Simulation summary

NiAu$_{3}$ [I4/mmm] was studied in DFT (PBEsol), where its V/N equals 15.4 Å^3/atom.